Simulation summary

formula	symmetry	system	method	remark	result
Ba2MgGa2P4	C2/m	electrons	HSE06 with spin–orbit coupling	-	absolute Seebeck coefficient S(T = 600 K) at doping level N = 1e+18 cm⁻³ -619 μV/K; absolute Seebeck coefficient S(T = 600 K) at doping level N = 1e+19 cm⁻³ -422 μV/K; absolute Seebeck coefficient S(T = 600 K) at doping level N = 1e+20 cm⁻³ -229 μV/K; absolute Seebeck coefficient S(T = 600 K) at doping level N = 1e+21 cm⁻³ -45 μV/K
silver magnesium scandium fluoride (Ag₂MgScF₇)	No. 44	conduction-band electrons	HSE06 with spin–orbit coupling	-	max. power factor/τ (T = 300 K) 3.3 ×10¹⁰ W/(m K² s); max. power factor/τ (T = 600 K) 9.0 ×10¹⁰ W/(m K² s); max. power factor/τ (T = 900 K) 16 ×10¹⁰ W/(m K² s)
calcium titanium oxide (CaTi₂O₅)	No. 55	-	r²SCAN	-	average phonon frequency of the Ca atoms 198 cm-1; average phonon frequency of the Ti atoms 325 cm-1; average phonon frequency of the O atoms 434 cm-1
lanthanum cobalt aluminum oxide (La₂CoAlO₆)	No. 148	-	r2SCAN+U	-	computed E_g^dir 2.67 eV
Ag3SiP7	P21/m	holes	r2SCAN with spin–orbit coupling	The undoped crystal's own electrons and holes change the coefficient by 10 μV/K or more up to 10¹⁸ per cm³ at 600 K and up to 10¹⁹ at 900 K, and the second set's often at heavier doping and lower temperature too. Those values hang on the gap, and on giving electrons and holes the same relaxation time. r2SCAN usually makes a gap too narrow. HSE06 gives these bands a gap of 0.96 eV	max. power factor/τ (T = 300 K) 6.9 ×10¹⁰ W/(m K² s); max. power factor/τ (T = 600 K) 18 ×10¹⁰ W/(m K² s); max. power factor/τ (T = 900 K) 32 ×10¹⁰ W/(m K² s)
thallium niobium vanadium chloride (Tl₂Nb₆VCl₁₈)	No. 148	at 300 K	r2SCAN+U	-	upper cut-off frequency enclosing 50% of the integrated spectral thermal conductivity κ(ω) 61 cm-1; upper cut-off frequency enclosing 90% of the integrated spectral thermal conductivity κ(ω) 211 cm-1
tungsten selenide (WSe₂)	No. 186	at 300 K	r2SCAN+rVV10	-	median mean free path (MFP) of heat-conducting phonons 170 nm; median velocity of the phonons responsible for heat conduction 2.6 km/s; median τ of heat-carrying phonons 49 ps
LiTiP₂O₇	No. 4	-	r2SCAN+U and HSE06	-	longitudinal e_max 0.34 C/m²; highest longitudinal piezoelectric charge constant d 2.8 pC/N; maximum piezoelectric strain constant in shear 4.4 pC/N; unsigned hydrostatic piezo coefficient d_h 4.9 pC/N; maximum longitudinal piezoelectric voltage coefficient g_33* 47.6 mV m/N; maximum thickness-mode electromechanical coupling coefficient k_t² 1.3 %
SmNiSi2	Cmcm	-	r²SCAN	-	Δ_SC (no 4f moments) 0.044 meV; λ_L (no 4f moments) 49 nm; ξ (no 4f moments) 2100 nm; renormalized Sommerfeld coefficient γ_0(1 + λ_ep) 5.0 mJ/(K² mol of formula units); density of states at the Fermi level for both spins 0.38 per eV per atom; plasma frequency 4.7 eV
Pr3Si2S8I	C2/c	-	r²SCAN	-	one-dimensional r.m.s. amplitude of vibration of praseodymium atoms at 298 K 0.097 Å; one-dimensional r.m.s. amplitude of vibration of silicon atoms at 298 K 0.089 Å; one-dimensional r.m.s. amplitude of vibration of sulfur atoms at 298 K 0.101 Å; one-dimensional r.m.s. amplitude of vibration of iodine atoms at 298 K 0.143 Å
chalcopyrite AgAlS₂	-	-	r²SCAN	signs depend on the cell's orientation	r41^el -0.52 pm/V; r63^el -0.48 pm/V
In2Si2O7	Fd-3m	-	HSE06	-	high-frequency relative permittivity 3.76; refractive index (RI) 1.94; linear birefringence 0.000; normal-incidence reflectance below the band gap 0.102; optical polarizability 12.0 Å³ per formula unit